Within HSE06, orthorhombic ZnCa2P2 (#36) is found to have a calculated smallest valence-to-conduction band separation at the same k-point of 2.00 eV.
chalcopyrite silver gallium diselenide was studied in r2SCANh, where its calculated smallest valence-to-conduction band separation at the same k-point equals 1.46 eV, its calculated band gap in the presence of spin-orbit coupling equals 1.41 eV, its ρ equals 5.62 g/cm^3 and its signed distance to the hull of all other phases (positive above) equals -55 meV/atom. Experimentally, it has a band gap of 1.83 eV (direct), a band gap of 1.83 eV and a density of 5.7 g/cm³ (chalcopyrite, 298 K).
CuZn2InSe4 (I-42m) was studied in HSE06, where its calculated smallest valence-to-conduction band separation at the same k-point equals 1.43 eV, its calculated band gap in the presence of spin-orbit coupling equals 1.34 eV, its ρ equals 5.40 g/cm^3 and its signed distance to the hull of all other phases (positive above) equals 4 meV/atom.
Within HSEsol, Cd3ZnSe4 (P-43m) is found to have a calculated smallest valence-to-conduction band separation at the same k-point of 1.59 eV, a calculated band gap in the presence of spin-orbit coupling of 1.45 eV, a ρ of 5.64 g/cm^3 and a signed distance to the hull of all other phases (positive above) of 8 meV/atom.
Within HSE06, Cu2InAlSe3S (P1) is found to have a calculated smallest valence-to-conduction band separation at the same k-point of 1.59 eV.
orthorhombic ordered Hg0.25Cd0.75S (#31) was studied in HSE06, where its calculated smallest valence-to-conduction band separation at the same k-point equals 1.72 eV, its ρ equals 5.40 g/cm^3 and its signed distance to the hull of all other phases (positive above) equals 2 meV/atom.
ZnSe (P63mc) was studied in HSE06, where its calculated smallest valence-to-conduction band separation at the same k-point equals 2.34 eV, its ρ equals 5.17 g/cm^3 and its signed distance to the hull of all other phases (positive above) equals -539 meV/atom. As measured, ZnSe (F-43m) has a band gap of 2.58 eV (298 K). As measured, ZnSe (cubic, F-43m) has a density of 5.264 g/cm³ (single crystal, 300 K).
Within HSE06, monoclinic Sn5O6 (#14) is found to have a calculated smallest valence-to-conduction band separation at the same k-point of 2.25 eV and a calculated band gap in the presence of spin-orbit coupling of 2.12 eV.
Within HSE06, tetragonal TiHf2O6 (#136) is found to have a calculated smallest valence-to-conduction band separation at the same k-point of 4.41 eV, a ρ of 7.84 g/cm^3 and a signed distance to the hull of all other phases (positive above) of 52 meV/atom.
Within HSE06, triclinic SnTi4O10 (#2) is found to have a calculated smallest valence-to-conduction band separation at the same k-point of 3.45 eV.
Within HSE06, GaSi3C3N (Pm) is found to have a calculated smallest valence-to-conduction band separation at the same k-point of 4.22 eV and a calculated band gap in the presence of spin-orbit coupling of 3.60 eV.
orthorhombic ZrHf2N4 (#63) was studied in HSE06, where its calculated smallest valence-to-conduction band separation at the same k-point equals 1.01 eV, its calculated band gap in the presence of spin-orbit coupling equals 0.75 eV, its ρ equals 10.03 g/cm^3 and its signed distance to the hull of all other phases (positive above) equals 7 meV/atom.